With r2SCAN+rVV10, we obtain for the reaction O-Hf(NEtMe)3* → O-Hf(NEtMe)(NMeCHMe)* + HNEtMe (hydrogen transfer between ligands; following O-H* + Hf(NEtMe)4 → O-Hf(NEtMe)3* + HNEtMe; the grafted Hf is bonded to one O and one OH of the surface) on silanol-terminated SiO2(101) in the α-cristobalite structure, α_OH = 4.9 OH/nm² (single silanols only) (1.63 nm² cell) a R(H-N) in the transition-state geometry, new bond of 1.31 Å, a R(Hf-C) in the transition-state geometry, new bond of 2.36 Å, a d(C–H) at the TS (bond cleaved) of 1.48 Å, a d(Hf–N) at the TS (bond cleaved) of 2.22 Å and a minimum possible magnitude of the imaginary frequency at the saddle point of 1312 1/cm.

Calculations on the reaction O-H* + SiMe3(NMe2) → O-SiMe3* + HNMe2 (SiMe3(NMe2) = (dimethylamino)trimethylsilane) on TiN(111) surface with a full O monolayer at bulk-continuation N sites, one in three O present as O-H (0.93 nm² cell) with r2SCAN+rVV10 yield a H–N separation at the saddle point for the bond that forms of 1.02 Å, a Si–O separation at the saddle point for the bond that forms of 1.97 Å, a d_TS(O–H) of the bond cleaved in the reaction of 1.80 Å, a d_TS(Si–N) of the bond cleaved in the reaction of 2.07 Å, a lower bound on the saddle-point imaginary frequency of 77 1/cm and a ZPE contribution to the energy of the transition state measured from the separated reactants of 0.20 eV.

Calculations on the reaction N-H* + SiMe2(tBu)(NMe2) → N-SiMe2(tBu)* + HNMe2 (SiMe2(tBu)(NMe2) = (tert-butyl)(dimethylamino)dimethylsilane) on amorphous Si3N4, surface groups: 4.3 NH2/nm² + 4.3 NH/nm² (1.16 nm² cell) with r2SCAN+rVV10 (remark: one patch of a glass that a learned potential made; the slab has a lower form) yield a H–N separation at the saddle point for the bond that forms of 1.08 Å, a Si–N separation at the saddle point for the bond that forms of 2.31 Å, a d_TS(N–H) of the bond cleaved in the reaction of 1.63 Å, a d_TS(Si–N) of the bond cleaved in the reaction of 1.92 Å, a lower bound on the saddle-point imaginary frequency of 141 1/cm and a ZPE contribution to the energy of the transition state measured from the separated reactants of 0.07 eV.